Simulation summary

Q: What does rev-vdW-DF2 give for MoO₂Br₂(ads) → MoOBr₂(ads) + O(ads) on Mo(321) at a NH precoverage of 12.6 nm⁻² (simulation cell of 1.11 nm² in the surface plane) (remark: this method missed its lab check on clean surfaces' barriers; the barrier may be far too high, as the top wasn't joined to the reactant; no saddle, as the path falls straight to the products)?
A: The peak energy of the proposed reaction pathway with respect to the gaseous reactant is -2.93 eV.

Task: estimate the rev-vdW-DF2 result for the reaction Mo((CH3)3CN)2(N(CH3)2)2* → Mo((CH3)3CN)2(N(CH3)2)* + N(CH3)2* on Si-terminated tetragonal MoSi2(112) precovered with 3.6 I per nm² (simulation cell of 1.65 nm² in the surface plane) (remark: this method missed its lab check on clean surfaces' barriers; any barrier to entering the layer is left out; no saddle was found on the path).
Answer: peak energy of the proposed reaction pathway with respect to the gaseous reactant -1.68 eV

Q: What does RPBE//rev-vdW-DF2 give for the surface step SiH₃OC(CH₃)(CHC(CH₃)(O))* → SiH₂OC(CH₃)(CHC(CH₃)(O))* + H* on the Rh(100) surface (remark: it probably has a faster way to split; no saddle, as the path falls straight to the products; a reactant or product has no intact minimum; further bonds break past the saddle)?
A: The peak energy of the proposed reaction pathway with respect to the gaseous reactant is 0.18 eV.

Q: What does optB88-vdW//rev-vdW-DF2 give for Si₃H₈(ads) → SiH₃SiH₂(ads) + SiH₃(ads) on TaSi₂(10-12) (Si termination, F precoverage 15.7 nm⁻²) (simulation cell of 1.53 nm² in the surface plane) (remark: the same calculation in rev-vdW-DF2 missed its lab check on clean surfaces' barriers; the layer has a lower arrangement that the search missed; the surface itself rearranges; counts from the reactant's rearranged layer; the search may have missed a lower arrangement of the layer; may include a further rebuilding of the surface; no saddle, and the path may rise further)?
A: The peak energy of the proposed reaction pathway with respect to the gaseous reactant is 1.95 eV.

Q: What does RPBE//rev-vdW-DF2 give for the reaction NiCp(NO)* → Ni(Cp)* + NO* on Al-terminated NiAl(100) (remark: it probably has a faster way to split; no saddle, as the path falls straight to the products)?
A: The peak energy of the proposed reaction pathway with respect to the gaseous reactant is -2.03 eV.

Q: What does rev-vdW-DF2 give for *PF₃ → *PF₂ + *F on Ni₂Al₃(10-11) (Al-terminated) (remark: this method missed its lab check; no saddle, as the path falls straight to the products; further bonds break past the saddle)?
A: The peak energy of the proposed reaction pathway with respect to the gaseous reactant is -1.82 eV.

Q: What does RPBE//rev-vdW-DF2 give for the reaction Si2Cl6* → 2 SiCl3* on Si-terminated Mo3Si(110) precovered with 3.0 N(CH3)2 per nm² (1.35 nm² cell) (remark: the layer rearranges into a higher form than its reference, and a lower one may exist; no saddle was found on the path)?
A: The peak energy of the proposed reaction pathway with respect to the gaseous reactant is 3.51 eV.

Task: estimate the optB88-vdW//rev-vdW-DF2 result for the elementary step Co(CO)₄* → Co(CO)₃* + CO* on CoSi(100) (Co/Si termination) precovered with 5.1 CH₃ per nm² (simulation cell of 1.17 nm² in the surface plane) (remark: the same calculation in rev-vdW-DF2 missed its lab check on clean surfaces' barriers; the barrier may be too low, as DFT didn't follow the whole path; no saddle was found on the path).
Answer: peak energy of the proposed reaction pathway with respect to the gaseous reactant -2.33 eV